* MgNbCo<sub>2</sub>, slab cut parallel to the (110) plane, ~11 Å thick, outermost Mg replaced by Ga: r2SCAN net moment 0.5 μB per atom
* ZrTiCu(100) slab (No. 129), 6.1-Å-thick slab: HISS work function 3.2 eV